{"compound": "PdPtNi₂Ge₂", "space_group": "P2₁/m, No. 11", "method": "MACE-MPA-0 (machine-learned potential)", "V/N [Å3/atom]": 14.0}
{"compound": "YGaAl₂N₄", "space_group": "Pm, No. 6", "system": "V_N⁰ center (next to 3 Al), supercell of 32 atoms", "method": "DFT-LDA", "M_tot per cell [Bohr magnetons]": 1, "maximum atom-resolved spin moment [Bohr magnetons]": 0.320}
{"compound": "Ba₂Pt₈As", "space_group": "Cm, No. 8", "system": "V_Pt⁰ center (next to 1 As and 7 Pt), supercell of 33 atoms", "method": "optB88-vdW", "near-Fermi-level density of states (DOS, window half-width ≈ 0.4 eV) [states/eV per atom]": 0.570}
{"compound": "Pb2SnS3", "space_group": "Pmmn", "system": "(010) surface, 12.4 Å film", "method": "DFT (PBEsol)", "CBM depth below vacuum [eV]": 3.35}
{"compound": "Ca₂RuSi₂(001) surface", "space_group": "C2/m, No. 12", "system": "film 8.8 angstroms in thickness", "method": "r²SCAN+rVV10", "near-Fermi-level density of states (DOS, window half-width ≈ 0.2 eV) [states/eV per atom]": 0.703}
{"compound": "Ca₂YZn₃", "system": "(110) film, ≈8 Å thick, Ca → Sr substitution at the outermost Ca sites", "method": "r2SCAN meta-GGA", "near-Fermi-level density of states (DOS, window half-width ≈ 0.2 eV) [states/eV per atom]": 0.847}
{"compound": "YPdAu₄", "space_group": "R3m, No. 160", "system": "Cd_Au center (6-fold site), 25% Cd doping", "method": "r2SCAN meta-GGA", "a [Å]": 5.561, "lattice parameter c [Å]": 13.18, "⟨dNN⟩ (dopant site, 6-fold coordination) [Å]": 2.762, "relative variation of the volume per atom [%]": 1.713}
{"compound": "Mg5Pt3", "space_group": "I4/mcm", "system": "(101) surface, 9.4 Å film", "method": "DFT-LDA", "remark": "doubtful", "near-Fermi-level density of states (DOS, window half-width ≈ 0.2 eV) [states/eV per atom]": 0.391}
{"compound": "Rb4OBr2", "space_group": "I4/mmm", "system": "(100) surface, 8.1 Å film", "method": "PBEsol+D3", "CBM depth below vacuum [eV]": 1.25}
{"compound": "CdZn₇Se₂Te₆", "space_group": "Pmm2, No. 25", "system": "V_Zn⁰ center (site 5 of 5), 32-site supercell, all Δμ = 0 relative to the elemental phases", "method": "MS-B86bl", "remark": "doubtful: it includes the strain energy of another functional's geometry", "formation enthalpy [eV]": 2.35}
{"compound": "Mg₈AuAl₂(001) surface", "space_group": "Immm, No. 71", "system": "film 7.1 angstroms in thickness", "method": "r2SCAN meta-GGA", "γ_surf [J/m2]": 0.82}
{"compound": "VMoMn₄", "space_group": "F4̄3m, No. 216", "system": "Co_Mn center, substitution level 1/16", "method": "DFT (PBEsol)", "ΔE_sub [eV]": 0.00}